DFT results

Calculations on Nb₂VO₆ (C2/m) with HSE06 hybrid DFT yield a volume per atom of 12.5 A^3/atom.

Calculations on W₂NiIr₃Co₂ (Pm) with DFT (PBEsol) yield a volume per atom of 13.0 A^3/atom.

With DFT (PBEsol), we obtain for ordered GaAs₀.₄Sb₀.₆ (I4̄m2) a volume per atom of 26.1 A^3/atom.

Calculations on Ti₆Mo₂AlCo₃ (Cmmm) with PET-OMat-S (machine-learned potential) yield a volume per atom of 14.6 A^3/atom.